Calculated properties

- Nb3C in Pmmn, Si_i: r2SCAN meta-GGA (remark: with one C atom pushed out of its site, with the framework broken) binding energy of one added Si atom -2.28 eV
- Pt2Ga2Al in P-3m1, interstitial Si: r2SCAN meta-GGA (remark: with one Ga atom pushed out of its site, with the framework broken) binding energy of one added Si atom -2.26 eV
- AgCu2SbTe4 in I-42m, Si_i: r²SCAN+rVV10 (remark: with the framework broken) binding energy of one added Si atom -1.36 eV
- hexagonal Pd2Ge, Si_i: r2SCAN meta-GGA (remark: with one Ge atom pushed out of its site, with the framework broken) binding energy of one added Si atom -0.05 eV
- ZrNbC2 in R-3m, Si_i: r2SCAN meta-GGA binding energy of one added Si atom -4.40 eV, volume that one added Si atom takes up 17.8 Å³, change of the cell's net moment with one Si atom added 0.00 μB
- TiAs in P6_3/mmc, Si_i: r2SCAN meta-GGA (remark: with a doubt in its output) binding energy of one added Si atom -2.79 eV
- Nb5N6 in P6_3/mcm, Si_i: r2SCAN meta-GGA binding energy of one added Si atom -1.08 eV, volume that one added Si atom takes up 1.9 Å³, change of the cell's net moment with one Si atom added 0.00 μB